Calculated properties

With PET-MAD-S 1.6 (machine-learned potential), we obtain for WSiC2 (P3m1) a Voigt–Reuss–Hill shear modulus of 106.5 GPa, a VRH-averaged elastic modulus E of 278.7 GPa, a single-crystal elastic constant C11 of 404.7 GPa, a single-crystal elastic constant C12 of 160.1 GPa, a single-crystal elastic constant C13 of 135.1 GPa and a single-crystal elastic constant C33 of 513.3 GPa.
With PBEsol, we obtain for Hg4TeSe3 (P-43m) a S-wave velocity of the polycrystalline material of 1.310 km/s and a θ_D from elastic constants of 140.9 K.